With PBEsol ΔSCF on r2SCAN+rVV10 geometries, we obtain for a C atom (bonded to 2 H and 2 C; one of 2 alike) of intact adsorbed trimethyl(pyrrolidino)silane on dehydrated amorphous SiO2 with strained, exposed Si sites and 1.4 free OH/nm² (adsorbate coverage of 0.69 per nm²) (remark: its lab check passed, but had no case like this; one small patch, and a learned potential made the glass; the surface is metastable, as it has a lower form) a core-level C 1s binding energy (from the vacuum level of the adsorbate-free surface, calibrated to one measured line) of 290.74 eV. With harmonic transition-state theory on rev-vdW-DF2, we obtain for the reaction Ni(dmap)2* → Ni(CH3N(CH3)CH2C(CH3)O)(dmap)* + H* on Si-terminated NiSi2(111) (dmap: 1-dimethylamino-2-propoxide) (remark: this method missed its lab check on barriers; only an estimate, as no saddle converged) a log10 of the forward rate constant in s⁻¹ (200 °C) of 9.0, a log10 of the forward rate constant in s⁻¹ (300 °C) of 9.9, a log10 of the forward rate constant in s⁻¹ (400 °C) of 10.6, a log10 of the backward rate constant in s⁻¹ (300 °C, per site at unit coverages) of -4.6 and a log10 of the reaction probability per collision from the gas (300 °C) of 0.0.